Calculated properties

With DFT-PBEsol, we obtain for Pb incorporated on the In sublattice (site 1 of 2) in trigonal InGaAlSb3 (indium gallium aluminum antimonide) in P3m1, trigonal (1 in 6) (remark: doubtful) a substitution energy of 0.89 eV.
With DFT-HSE06, we obtain for Si incorporated on the Ga sublattice (site 3 of 6) in rhombohedral AlGa6P6As in R3m, rhombohedral (1 in 18) (remark: doubtful: it includes the strain energy of another functional's geometry) a substitution energy of 1.91 eV.
With DFT-PBEsol, we obtain for Sb incorporated on the Ir sublattice in rhombohedral Ba4IrO6 (barium iridium oxide) in R-3c, rhombohedral (1 in 4) a substitution energy of -2.41 eV.
Calculations on Te incorporated on the Lu sublattice in M-type TaLuO4 in C2/c, monoclinic (1 in 4) with r²SCAN+D3(BJ) yield a substitution energy of 10.60 eV.
With DFT-PBEsol, we obtain for Si incorporated on the Sb sublattice (site 1 of 2) in monoclinic Ga7As5Sb2 in Cm, monoclinic (1 in 6) a substitution energy of 0.37 eV.
Calculations on I incorporated on the Se sublattice (5-fold site) in triclinic Pd3Se4 (palladium selenide) in P-1, triclinic (1 in 20) with DFT-PBEsol yield a substitution energy of 0.48 eV.
Calculations on Cd incorporated on the Ni sublattice in ilmenite TiNiO3 in R-3, rhombohedral (1 in 8) with DFT-HSE06 (remark: not the ground state) yield a substitution energy of 1.13 eV.
Calculations on Al incorporated on the Hg sublattice in tetragonal Cu2HgI4 (copper mercury iodide) in P-42m, tetragonal (1 in 4) with DFT (LDA) (remark: doubtful: it includes the strain energy of another functional's geometry) yield a substitution energy of -0.04 eV.
Calculations on Sc incorporated on the Zr sublattice (8-fold site) in hexagonal Zr5Ge4 (zirconium germanide) in P63/mcm, hexagonal (1 in 20) with optB88-vdW (remark: doubtful: it includes the strain energy of another functional's geometry) yield a substitution energy of 0.17 eV.
With r²SCAN+rVV10, we obtain for Sc substituting for Ti in TiSn3SSe7 in P3m1 (1 in 4) (remark: doubtful) a substitution energy of -0.92 eV.
With DFT-PBEsol, we obtain for O incorporated on the C sublattice in orthorhombic V3C (vanadium carbide) in Cmcm, orthorhombic (1 in 6) a substitution energy of -1.60 eV.
With r²SCAN+D3(BJ), we obtain for Lu incorporated on the Bi sublattice (3-fold site) in laitakarite (Bi4Se3) (1 in 16) a substitution energy of -0.77 eV.
Calculations on Ti substituting for Hf (13-fold site) in Hf4RhAu in P4/mmm (1 in 16) with r²SCAN+SOC (remark: doubtful: it includes the strain energy of another functional's geometry) yield a substitution energy of 0.20 eV.
Calculations on Cl incorporated on the S sublattice in stannite-type ZnCu2SiS4 (1 in 16) with PET-OMat-S (machine-learned potential) yield a substitution energy of 0.83 eV.
Calculations on Se incorporated on the Te sublattice (3-fold site) in triclinic Cs2BaCd2Te4 (cesium barium cadmium telluride) in P-1, triclinic (1 in 12) with DFT-PBEsol yield a substitution energy of -0.27 eV.
Calculations on Sc incorporated on the Ba sublattice (site 3 of 3) in hexagonal perovskite Nb4Ba5O15 (1 in 5) with DFT-PBEsol yield a substitution energy of 0.40 eV.
Calculations on Mo substituting for Pt in Pt2Al3 in P-3m1 (1 in 18) with r²SCAN-L (remark: doubtful: it includes the strain energy of another functional's geometry) yield a substitution energy of 3.54 eV.
With SevenNet-0 (machine-learned potential), we obtain for Pb incorporated on the Rh sublattice in Cr3Si-type RhNb3 (1 in 8) a substitution energy of 1.97 eV.
With DFT-PBEsol, we obtain for Y incorporated on the Ca sublattice (next to 3 Ga, 7 In and 3 Pt) in monoclinic Ca2Pt2In3Ga intermetallic in Cm, monoclinic (1 in 8) a substitution energy of -0.32 eV.
Calculations on Zr incorporated on the Mg sublattice in akimotoite (MgSiO3) (1 in 8) with PET-OMat-S (machine-learned potential) yield a substitution energy of 4.11 eV.
With PET-MAD-S 1.6 (machine-learned potential), we obtain for Sr incorporated on the Mo sublattice in trigonal MoP (molybdenum phosphide) in P3m1, trigonal (1 in 18) a substitution energy of 2.91 eV.
With optPBE-vdW, we obtain for Pt incorporated on the Ti sublattice (site 1 of 2) in Ni3Ti-type Pd3Ti (1 in 12) (remark: doubtful: it includes the strain energy of another functional's geometry) a substitution energy of 2.33 eV.
With DFT-HSE06, we obtain for Si incorporated on the As sublattice in tetragonal ZnAg2AsS4 in I-4, tetragonal (1 in 4) (remark: doubtful: it includes the strain energy of another functional's geometry) a substitution energy of -3.30 eV.
With r²SCAN+SOC, we obtain for Al incorporated on the Zn sublattice (site 3 of 3) in tetragonal Ca2Zn4Ga3Si (calcium zinc gallium silicide) in P-4m2, tetragonal (1 in 12) (remark: doubtful: it includes the strain energy of another functional's geometry) a substitution energy of 0.11 eV.